r²SCAN gives Fe3GeLa (space group Cm) (remark: the magnetic order is undecided) a max. atomic moment of 2.72 μ_B, a magnetisation μ0M of 0.96 T, a magnitude of the spin polarization at the Fermi level of 44 % and an energy advantage of parallel spin alignment over the best alternative arrangement of 1 meV per magnetic atom.